DFT results

Task: estimate the r²SCAN result for a V_{In}[0] center in CuInSnS4 (space group Imma, no. 74) (In-rich).
Answer: formation energy 4.5 eV

Task: estimate the r²SCAN result for a Vac_{N}[0] center in Mg2VN3 (space group Cmc2_1, no. 36) (N-rich).
Answer: formation energy 3.5 eV

Task: estimate the r²SCAN result for a V_{B}[0] center in KMgBO3 (space group P2_13, no. 198) (B-rich).
Answer: formation energy 9.3 eV

Task: estimate the r2SCAN+rVV10 result for a V_{Ag}[0] center in K2Ag2SnSe4 (space group P2/c, no. 13) (Ag-rich).
Answer: formation energy 1.0 eV

Task: estimate the r²SCAN result for a V_{Zr}[0] center in ZrAu2Cd (space group Fm-3m, no. 225) (Zr-rich).
Answer: formation energy 2.6 eV

Task: estimate the r²SCAN result for a V_{Ag}[0] center in AgHgS (space group C2/m, no. 12) (Ag-rich).
Answer: formation energy 1.2 eV

Q: What does r²SCAN give for a neutral Cu vacancy in CuAu8 (space group I4/mmm) (Cu-rich)?
A: The formation energy is 0.4 eV.

Q: What does HSE give for a V_{O}[0] center in delafossite LuAgO2 (O-rich)?
A: The formation energy is 4.4 eV.